First-principles data

crystal, symmetry, case, method, dilatation ΔV/V [%]
InGaSbCl, P3m1, at p = 3 GPa, rev-vdW-DF2, -20.82
In2AsSb, P-4m2, at 3 GPa, GGA-PBE, -5.989
NiAuSi₄, P4/mmm, at p = 4.5 GPa, GGA-PBE, -3.376
Al₂NP, P3m1, at p = 15 GPa, GGA-PBE, -10.35
MoReSSe₃, P3m1, at p = 2 GPa, PBE+D3(BJ), -3.615
hafnium monosilicide (HfSi), P6₃/mmc, at p = 1.5 GPa, GGA-PBE, -1.331
rhombohedral barium titanate, R3m, at p = 3 GPa, GGA-PBE, -2.856
SrAl₂TiO₆, R32, at p = 3 GPa, r²SCAN, -1.679
InB3N2As2, R3m, at 4 GPa, GGA-PBEsol, -2.602
Al₃Ta₃N₈, P-6, at p = 10 GPa, DFT-LDA, -5.755
hafnium silicate (HfSiO₄), I4₁md, at p = 5 GPa, r²SCAN, -1.996
Sr₂CoVO₆, P4/mmm, at p = 4 GPa, GGA-PBEsol, -2.200
LaYCuS₄, I4mm, at p = 15 GPa, GGA-PBEsol, -12.13
CuIn, R-3m, at 15 GPa, GGA-PBE, -14.27
Ag₅AsBr₂, R-3m, at p = 1.5 GPa, GGA-PBEsol, -2.951
In₂PI, R3m, at p = 2 GPa, PBE+D3(BJ), -7.497
GaBNAs, P3m1, at p = 0.5 GPa, rev-vdW-DF2, -1.277
ordered PbZr₀.₅Ti₀.₅O₃, P4/mmm, at p = 7.5 GPa, GGA-PBE, -4.099
ordered Sn₀.₂Si₀.₈C, I-4, at p = 12 GPa, GGA-PBEsol, -5.200
hcp Sc, P63/mmc, at 4.5 GPa, GGA-PBE, -7.087
Ba2TiSnO6, P4/mmm, at 5 GPa, GGA-PBEsol, -2.809
ordered GaAl₀.₅In₀.₅O₃, R3, at p = 6 GPa, GGA-PBEsol, -2.785
VNbN₂, P3m1, at p = 3 GPa, GGA-PBE, -1.327
β-quartz silica, -, at p = 10 GPa, GGA-PBE, -6.830
LaIr₃Si₂, P6/mmm, at p = 5 GPa, r²SCAN, -2.228
omega-phase titanium, -, at p = 3 GPa, GGA-PBE, -2.543
Si3P4, P63/m, at 1.5 GPa, GGA-PBE, -1.886
CdIn2SiO6, P4/mmm, at 4 GPa, GGA-PBE, -2.844
LaPd2In, P63/mmc, at 2 GPa, r²SCAN, -2.140
IrRhCu6, P-6m2, at 12 GPa, GGA-PBEsol, -5.156
Mo₃Re₇, P3m1, at p = 7.5 GPa, GGA-PBEsol, -2.067
ordered Ni₂Si₀.₂₅Ge₀.₇₅, P-6m2, at p = 8 GPa, GGA-PBE, -3.984